First-principles data

## tetragonal Al2BaPt2 (No. 139), (101)-oriented surface, d_slab = 8.0 Å
DFT-HSE06 results
remark: doubtful
DOS near E_F (about ±0.2 eV): 0.570 states/eV per atom

## tetragonal Al2Ru3W (No. 123), (110)-oriented surface, d_slab = 8.5 Å
DFT-r2SCAN results
DOS near E_F (about ±0.2 eV): 0.564 states/eV per atom

## Ba4IrO6 (R-3c), K substituting for Ba (8-fold site), 1 in 16
DFT-r2SCAN results
cell length a: 10.25 angstrom
unit cell dimension c: 12.64 angstrom
average bond length at the dopant site (8 nearest neighbors): 2.875 angstrom
relative variation of the volume per atom: 0.186 %

## orthorhombic HRbS (No. 63)
PET-OMAD-S (machine-learned potential) results
formation energy: -0.79 eV/atom
expt.: HRbS (R-3m): formation enthalpy = -62.4 kcal/mol (298 K)

## monoclinic ordered Ta0.4Nb0.6Ru (No. 10)
DFT-HSE06 results
DOS near E_F (about ±0.4 eV): 0.432 states/eV per atom

## orthorhombic SnTe2Zn (No. 59)
vdW-DF3-opt2 results
calculated band-gap energy: 0.00 eV

## monoclinic Mg6SeTe5 (No. 12)
DFT-HSE06 results
calculated band-gap energy: 1.18 eV

## monoclinic ordered Sn0.75Si0.25O2 (No. 10)
DFT-PBEsol results
formation energy: -1.91 eV/atom

## orthorhombic Mn2O5Sr2 (No. 55), lead at the manganese position, 1 of 8 replaced
DFT-HSE06 results
remark: not the ground state
calculated largest gap near E_F: 1.262 eV
calculated energy gap between occupied and unoccupied states: 1.262 eV
net spin magnetic moment per cell: 27 μ_B
largest atomic spin magnetic moment: 3.417 μ_B

## PuTa2Rh9 (P-3m1)
MS-PBEl results
remark: doubtful: it includes the strain energy of another functional's geometry
formation energy referenced to the Pm-3m phases of PuRh3 and TaRh3: -71.52 meV/atom

## hexagonal ordered Zr0.5Ti0.5As (No. 186), manganese at the titanium position, 1 of 8 replaced
DFT-r2SCAN results
ΔE_sub: 1.50 eV

## trigonal Ge10SiSn (No. 156), neutral missing germanium atom (site 9 of 10), supercell size: 48 atoms, reference: pure elements
BEEF-vdW results
remark: doubtful: it includes the strain energy of another functional's geometry
defect formation energy: 1.40 eV

## orthorhombic Hf6MnN2V (No. 38)
r²SCAN+rVV10 results
calculated band-gap energy: 0.00 eV

## Hf3GaN (Cmcm)
DFT-HSE06 results
calculated band-gap energy: 0.00 eV

## hexagonal AlBBaF2O3 (No. 176), neutral aluminum on the barium site, supercell size: 48 atoms, reference: pure elements
DFT-PBEsol results
defect formation energy: 5.92 eV

## rhombohedral Mo3Nb2 (No. 166), neutral missing niobium atom, 35-atom host supercell
r²SCAN+rVV10+SOC results
DOS near E_F (about ±0.4 eV): 0.658 states/eV per atom